formula  space group  system  theory  result  observed
cubic WCo$_{3}$  No. 223  spins antiparallel between neighbouring (111) planes  PBEsol  D$_{calc}$ 13.14 g cm⁻³; average nearest-neighbor distance ⟨d$_{NN}$⟩ 2.362 Å  -
Al2NiAg3  C2/m  -  r2SCAN  D$_{calc}$ 7.815 g cm⁻³; average nearest-neighbor distance ⟨d$_{NN}$⟩ 2.602 Å; a 9.560 Å; unit-cell parameter b 2.997 Å; cell length c 6.873 Å; lattice angle β of the conventional cell 109.7 °  -
rhombohedral MgIn$_{2}$SiSe$_{6}$  No. 148  -  r2SCAN  D$_{calc}$ 5.369 g cm⁻³; average nearest-neighbor distance ⟨d$_{NN}$⟩ 2.554 Å; a 6.743 Å; cell length c 17.81 Å; average distance from the In site to its 6 nearest neighbors 2.775 Å  -
trigonal NbMo$_{2}$SiC$_{4}$  No. 156  P3m1 ordering, 30% unlike pairs  r2SCAN  D$_{calc}$ 5.961 g cm⁻³; average nearest-neighbor distance ⟨d$_{NN}$⟩ 1.968 Å  -
cubic ScHfIn$_{4}$  No. 216  -  r2SCAN  D$_{calc}$ 8.401 g cm⁻³; average nearest-neighbor distance ⟨d$_{NN}$⟩ 3.042 Å; a 8.142 Å; average distance from the In site to its 6 nearest neighbors 2.879 Å  -
tetragonal SrTiO$_{3}$  No. 99  -  PBEsol  D$_{calc}$ 5.175 g cm⁻³; average nearest-neighbor distance ⟨d$_{NN}$⟩ 2.074 Å; a 3.886 Å; cell length c 3.899 Å; average distance from the Sr site to its 12 nearest neighbors 2.751 Å  SrTiO3 (tausonite, cubic perovskite, Pm-3m): density = 5.12 g/cm³
tetragonal MgCoIr$_{2}$B  No. 123  -  r2SCAN  D$_{calc}$ 12.48 g cm⁻³; average nearest-neighbor distance ⟨d$_{NN}$⟩ 2.143 Å; a 4.070 Å; cell length c 3.844 Å; average distance from the Ir site to its 2 nearest neighbors 2.035 Å  -
tetragonal MnPd$_{3}$Ni$_{4}$  No. 139  -  PBEsol  D$_{calc}$ 10.24 g cm⁻³; average nearest-neighbor distance ⟨d$_{NN}$⟩ 2.570 Å; a 3.695 Å; cell length c 14.46 Å; average distance from the Mn site to its 12 nearest neighbors 2.581 Å  -